Formula, Space group, Method, Result
La2ScZrPt2, Ibam, r2SCAN meta-GGA, average Bader volume per La atom 26.5 Å3; average Bader volume per Sc atom 11.8 Å3; average Bader volume per Zr atom 15.7 Å3; average Bader volume per Pt atom 36.0 Å3
CaAu6, C2/c, r2SCAN meta-GGA, average Bader volume per Ca atom 13.2 Å3; average Bader volume per Au atom 20.5 Å3
FeRh3, I4/mmm, r2SCAN meta-GGA, average Bader volume per Fe atom 9.9 Å3; average Bader volume per Rh atom 14.7 Å3
Sc2Cr4In3C3, C2/c, r2SCAN meta-GGA, average Bader volume per Sc atom 10.4 Å3; average Bader volume per Cr atom 11.1 Å3; average Bader volume per In atom 24.3 Å3; average Bader volume per C atom 12.5 Å3
Ir9Nb2Ti, "P4/mmm, No. 123", r2SCAN meta-GGA, average Bader volume per Ti atom 8.4 Å3; average Bader volume per Nb atom 10.9 Å3; average Bader volume per Ir atom 16.2 Å3
C12H12Cl4N2Pd, "P-1, No. 2", r²SCAN+rVV10, average Bader volume per N atom 13.3 Å3; average Bader volume per H atom 5.2 Å3; average Bader volume per Pd atom 17.5 Å3; average Bader volume per C atom 9.9 Å3; average Bader volume per Cl atom 31.1 Å3
ZnAu4Y, "C2/m, No. 12", r2SCAN meta-GGA, average Bader volume per Y atom 15.3 Å3; average Bader volume per Au atom 22.5 Å3; average Bader volume per Zn atom 12.0 Å3
MgIrSi, Pnma, r2SCAN meta-GGA, average Bader volume per Mg atom 5.6 Å3; average Bader volume per Ir atom 27.2 Å3; average Bader volume per Si atom 13.3 Å3
K3Pb2NpS6, C2/m, r²SCAN+rVV10, average Bader volume per K atom 21.2 Å3; average Bader volume per Pb atom 24.9 Å3; average Bader volume per Np atom 18.4 Å3; average Bader volume per S atom 32.4 Å3
ZnCu2Pd, "I-4m2, No. 119", r2SCAN meta-GGA, average Bader volume per Pd atom 16.3 Å3; average Bader volume per Cu atom 11.8 Å3; average Bader volume per Zn atom 11.4 Å3
NH4Te2·NH3, P1, r²SCAN+rVV10, average Bader volume per N atom 17.4 Å3; average Bader volume per H atom 3.6 Å3; average Bader volume per Te atom 44.2 Å3
Rb2TlNpSe4, P2/m, r²SCAN+rVV10, average Bader volume per Rb atom 28.8 Å3; average Bader volume per Tl atom 24.4 Å3; average Bader volume per Np atom 21.6 Å3; average Bader volume per Se atom 37.0 Å3
FeNi14Rh, Amm2, r2SCAN meta-GGA, average Bader volume per Fe atom 9.8 Å3; average Bader volume per Ni atom 10.7 Å3; average Bader volume per Rh atom 14.3 Å3
Bi5Ga2In5, "C2/m, No. 12", r²SCAN+rVV10, average Bader volume per In atom 26.2 Å3; average Bader volume per Ga atom 21.8 Å3; average Bader volume per Bi atom 33.5 Å3
CsWP2O8, "C2/m, No. 12", r²SCAN+U, average Bader volume per Cs atom 36.9 Å3; average Bader volume per W atom 9.5 Å3; average Bader volume per P atom 2.9 Å3; average Bader volume per O atom 16.3 Å3
Ag6YCa, "C2/m, No. 12", r2SCAN meta-GGA, average Bader volume per Ca atom 12.9 Å3; average Bader volume per Y atom 15.2 Å3; average Bader volume per Ag atom 22.3 Å3
CsAsO3, "P21/c, No. 14", r2SCAN meta-GGA, average Bader volume per Cs atom 37.8 Å3; average Bader volume per As atom 8.3 Å3; average Bader volume per O atom 18.7 Å3
Ca2SiO4, "P21/m, No. 11", r2SCAN meta-GGA, average Bader volume per Ca atom 12.1 Å3; average Bader volume per Si atom 2.8 Å3; average Bader volume per O atom 16.1 Å3
C2H13B11KNO, "C2/m, No. 12", r²SCAN+rVV10, average Bader volume per K atom 21.0 Å3; average Bader volume per B atom 6.2 Å3; average Bader volume per C atom 7.9 Å3; average Bader volume per O atom 17.2 Å3; average Bader volume per N atom 14.5 Å3; average Bader volume per H atom 10.2 Å3
Ca2IrPtAl4, Amm2, r2SCAN meta-GGA, average Bader volume per Ca atom 14.2 Å3; average Bader volume per Ir atom 40.5 Å3; average Bader volume per Pt atom 38.7 Å3; average Bader volume per Al atom 13.2 Å3
Au8Ni4Ba, "I4/mmm, No. 139", r2SCAN meta-GGA, average Bader volume per Ba atom 21.2 Å3; average Bader volume per Ni atom 11.8 Å3; average Bader volume per Au atom 19.3 Å3
IrMg2BaGe, "P4/mmm, No. 123", r2SCAN meta-GGA, average Bader volume per Ba atom 31.2 Å3; average Bader volume per Mg atom 9.6 Å3; average Bader volume per Ir atom 45.6 Å3; average Bader volume per Ge atom 27.3 Å3
Sc3Y5S8, "R-3m, No. 166", r2SCAN meta-GGA, average Bader volume per Y atom 15.0 Å3; average Bader volume per Sc atom 11.2 Å3; average Bader volume per S atom 26.1 Å3
NiTa2Te6, "C2/m, No. 12", r²SCAN+rVV10, average Bader volume per Ni atom 15.4 Å3; average Bader volume per Ta atom 15.4 Å3; average Bader volume per Te atom 33.0 Å3
Ag4AuAl, Cmmm, r2SCAN meta-GGA, average Bader volume per Ag atom 17.1 Å3; average Bader volume per Au atom 22.3 Å3; average Bader volume per Al atom 10.4 Å3
AlGa2Ba, "Pnma, No. 62", r2SCAN meta-GGA, average Bader volume per Ba atom 27.5 Å3; average Bader volume per Ga atom 27.2 Å3; average Bader volume per Al atom 17.7 Å3
GdTc4Ge2, Cmmm, r2SCAN meta-GGA, average Bader volume per Gd atom 17.9 Å3; average Bader volume per Tc atom 15.9 Å3; average Bader volume per Ge atom 19.4 Å3
CrHgIO6, "P312, No. 149", r2SCAN meta-GGA, average Bader volume per Hg atom 18.1 Å3; average Bader volume per Cr atom 7.7 Å3; average Bader volume per I atom 8.8 Å3; average Bader volume per O atom 13.1 Å3
SrLa5P6, C2/m, r²SCAN+rVV10, average Bader volume per Sr atom 19.2 Å3; average Bader volume per La atom 22.5 Å3; average Bader volume per P atom 33.9 Å3
C10H10N2O4, "P-1, No. 2", r²SCAN+rVV10, average Bader volume per C atom 8.3 Å3; average Bader volume per H atom 6.0 Å3; average Bader volume per O atom 14.8 Å3; average Bader volume per N atom 19.9 Å3
TiHfC, "P3m1, No. 156", r2SCAN meta-GGA, average Bader volume per Hf atom 18.5 Å3; average Bader volume per Ti atom 12.4 Å3; average Bader volume per C atom 13.8 Å3
Al2EuCl8, "P2/c, No. 13", r²SCAN+rVV10, average Bader volume per Eu atom 20.2 Å3; average Bader volume per Al atom 4.5 Å3; average Bader volume per Cl atom 32.7 Å3